Simulation summary

| Formula | Case | Method | Remark | Result |
|---|---|---|---|---|
| monoclinic Ga2O3 | P_O, charge +1, on the O site with 3 Ga at 1.84 to 1.94 Å, atom: Ga with 5 O at 1.87 to 2.38 Å and 1 P at 2.24 Å, 2.2 Å from the defect | r²SCAN ΔSCF | such values missed their lab check, which had only other elements | core-level Ga 2p binding-energy shift (relative to the same site in the perfect crystal) 0.26 eV; core-level Ga 2p binding-energy shift (relative to the mean over Ga's sites in the perfect crystal) 0.21 eV; initial-state part of the Ga 2p shift (relative to the same site in the perfect crystal) 0.62 eV; final-state (screening) part of the Ga 2p shift (relative to the same site in the perfect crystal) -0.36 eV |
| scandium- and fluorine-doped tetragonal ZrO2 (space group P42/nmc) with Sc on 12.5% of the cation sites and F on 6.25% of the anion sites | cell and ions relaxed to zero stress, single Zr28Sc4O60F4 SQS cell | PBEsol | not checked against measurements; the tetragonal cell is distorted, and is tetragonal only on average | mean optical permittivity 5.31 |
| the gas-phase dissociative ionization e⁻ + GaCl(OH)2 → GaCl(OH)⁺ + OH + 2 e⁻ | - | CCSD(T)//ωB97X-D3(BJ) | not checked against measurements | thermochemical threshold energy at 0 K 12.36 eV |
| gas-phase dissociation FeCpCl → FeCp + Cl | - | ωB97M-V//ωB97X-D3(BJ) | not checked against measurements; a ground state's spin is unsure | bond dissociation energy at 0 K 4.91 eV |